Calculated properties

H2 adsorbed on hydroxylated monoclinic ZrO2(-111), with 4.5 bridging OH per nm², carrying the product of Ru(acac)2(CO)2 → Ru(acac)(CO)2* + acac* (simulation cell cross-section 1.33 nm²) was studied in transition-state theory on r²SCAN+rVV10 (remark: not checked against measurements; the precursor's own reaction is doubtful), where its log10 of the pre-exponential factor for molecular desorption in s⁻¹ at 250 °C equals 12.7, its log10[k_des,mol (s⁻¹)] at 150 °C equals 12.8, its log10[k_des,mol (s⁻¹)] at 250 °C equals 12.8, its log10[k_des,mol (s⁻¹)] at 350 °C equals 12.8 and its log10[k_des,mol (s⁻¹)] at 450 °C equals 12.7.

Within transition-state theory on r²SCAN+rVV10, RuO4 adsorbed on a full inhibitor layer of diethyl sulfide (bound by Et2S → C2H5S* + C2H5*; 2.5 per nm²) on pristine Ru(0001) (simulation cell cross-section 1.57 nm²) (remark: not checked against measurements; the adsorbed precursor has a lower state, perhaps behind a barrier; the inhibitors move aside, over an unknown barrier; with estimated vibrations) is found to have a log10 of the pre-exponential factor for molecular desorption in s⁻¹ at 250 °C of 17.7.

Within transition-state theory on r²SCAN+rVV10, MoCl5 adsorbed on a full inhibitor layer of benzenethiol (bound by PhSH → C6H5S* + ½ H2; 2.0 per nm²) on pristine Mo(110) (simulation cell cross-section 1.54 nm²) (remark: not checked against measurements; with estimated vibrations) is found to have a log10 of the pre-exponential factor for molecular desorption in s⁻¹ at 400 °C of 18.1.

Within transition-state theory on r²SCAN+rVV10, H2 adsorbed on a full inhibitor layer of aniline (bound by aniline → C6H6N* + ½ H2; 2.7 per nm²) on bare W(110) (1.48 nm² cell) (remark: this method missed its lab check on layers' densities and losses) is found to have a log10 of the pre-exponential factor for molecular desorption in s⁻¹ at 250 °C of 12.6, a log10[k_des,mol (s⁻¹)] at 150 °C of 12.8, a log10[k_des,mol (s⁻¹)] at 250 °C of 12.8, a log10[k_des,mol (s⁻¹)] at 350 °C of 12.7 and a log10[k_des,mol (s⁻¹)] at 450 °C of 12.7.